FeCo in Fd-3m by r2SCAN meta-GGA -> mean on-site interatomic force constant (IFC) for Fe 190 N/m, mean on-site interatomic force constant (IFC) for Co 174 N/m
SnGeO4 in Cmmm by r2SCAN meta-GGA -> mean on-site interatomic force constant (IFC) for Sn 470 N/m, mean on-site interatomic force constant (IFC) for Ge 370 N/m, mean on-site interatomic force constant (IFC) for O 265 N/m